We ran r2SCAN+rVV10 on the reaction O-Zr(C5H5)(NMe2)2* + H2O → O-Zr(C5H5)(NMe2)(OH)* + HNMe2 (co-reactant's ligand exchange; following O-H* + ZrCp(NMe2)3 → O-Zr(C5H5)(NMe2)2* + HNMe2; the grafted Zr is bonded to one O and one OH of the surface) on hydroxylated hexagonal La2O3(0001), with 10.0 OH per nm² (1.20 nm² cell) and found that its Bader charge of the reacting Zr atom at the transition state is 2.45 e, its Bader charge of the reacting N atom at the transition state is -1.20 e, its Bader charge of the reacting O atom at the transition state is -1.24 e and its Bader charge of the reacting H atom at the transition state is 0.55 e.